DFT results

Q: What does ωB97M(2) with measured sublimation enthalpies and rev-vdW-DF2's formation energy of the solid give for TiF₄(g) + 4 SiH₃N(CH₃)₂(g) → TiSi₂(s) + 4 CH₃NCH₂(g) + 2 SiF₂(g) + 8 H₂(g) (remark: the same calculation in ωB97M-V missed its lab check)?
A: The ΔH_298K for the reaction is 6.51 eV.

Task: estimate the r²SCAN-D4//ωB97X-D3(BJ) result for the gas-phase dissociative ionization e⁻ + ZnMe(hmds) → ZnMe⁺ + hmds + 2 e⁻ (hmds: bis(trimethylsilyl)amido) (remark: not checked against measurements).
Answer: thermodynamic energy threshold E_thr at 0 K 11.31 eV

Q: What does LAK on r²SCAN geometries give for the 12 Ga atoms in amorphous In-Ga-Zn oxide (In:Ga:Zn = 3:1:2) (defect-free, quenched sample 6) (remark: such values missed their lab check; a learned potential made the glass)?
A: The absolute gallium-71 quadrupolar coupling C_Q averaged over all gallium atoms is 14.0 MHz, the ⟨abs(C_Q)⟩ of ⁷¹Ga over the 8 sites with 4 Ga–O bonds each is 17.1 MHz and the ⟨abs(C_Q)⟩ of ⁷¹Ga over the 4 sites with 5 Ga–O bonds each is 7.90 MHz.

Q: What does LDA on PBEsol geometries give for O atoms dispersed at random in the lattice interstices of titanium in P6₃/mmc (6.2 for every 100 atomic sites of the perfect crystal)?
A: The DOS at E_F is 0.91 states/(eV atom).